Calculated properties

Formula  Space group  System  Functional  Result
ordered In0.125Al0.875N  Cm, no. 8  Mn_Al, alloy with ordered site occupancy, 4b crystallographic site with 4 adjacent nitrogen atoms, 1.90 Å away on average  HSE06 hybrid DFT  minimum Mn–N interatomic distance in charge state -1 2.07 Å; magnitude of the Mn displacement from its lattice site for defect charge -1 0.03 Å
β-Si3N4  P63/m  Mn on Si's site  r2SCAN meta-GGA  minimum Mn–N interatomic distance in charge state +1 1.76 Å; magnitude of the Mn displacement from its lattice site for defect charge +1 0.04 Å; minimum Mn–N interatomic distance in charge state 0 1.81 Å; magnitude of the Mn displacement from its lattice site for defect charge 0 0.08 Å; minimum Mn–N interatomic distance in charge state -1 1.86 Å; magnitude of the Mn displacement from its lattice site for defect charge -1 0.03 Å